Cs2HgZn2SnTe6 (C2/c) | HSE06 | computed smallest valence-to-conduction band separation at the same k-point 1.11 eV
Na4Li12In4GeTe12 (I23) | HSE06 | computed smallest valence-to-conduction band separation at the same k-point 2.06 eV | theoretical density 4.34 g/cc